Computed values

| formula | theory | remark | result |
|---|---|---|---|
| hexagonal LaCu2(10-11) grown on rhombohedral SmSI(0001) | r2SCAN+rVV10 | this method failed a lab check: work of separation | work of separation 0.447 J/m² |
| P4/mbm KAlF4(001) on P63/mmc InSe(0001) | r2SCAN+rVV10 | - | work of separation 0.141 J/m²; shortest distance across 3.58 Å; interface dipole -0.131 eV |
| orthorhombic Ca2Si(100) grown on tetragonal Ba2SnO4(001) | r2SCAN+rVV10 | - | work of separation 1.12 J/m²; shortest distance across 2.18 Å; interface dipole 1.73 eV |
| α-Al(100) grown on pyrochlore Bi2Ir2O7(100), coincidence cell 3 | r2SCAN+rVV10 | - | work of separation 4.38 J/m²; shortest distance across 1.72 Å; contact potential -0.232 eV |
| double perovskite Ca3WO6(10-1) grown on cubic SrF2(110) | r2SCAN+rVV10 | - | work of separation 1.24 J/m²; shortest distance across 2.21 Å; interface dipole 1.22 eV |
| cubic NbRuSb(110) grown on cubic Cu3VS4(110) | r2SCAN+rVV10 | - | work of separation 1.52 J/m²; shortest distance across 2.39 Å; interface dipole -1.69 eV |
| orthorhombic Bi2TeO6(110) grown on rhombohedral MgAl2Se4(0001) | r2SCAN+rVV10 | - | work of separation 0.260 J/m²; shortest distance across 3.19 Å; interface dipole 0.0354 eV |
| I4/mcm CuAl2(110) on P63/mmc MnSb(10-10) | r2SCAN+rVV10 | - | work of separation 1.30 J/m²; shortest distance across 2.60 Å; contact potential -0.343 eV |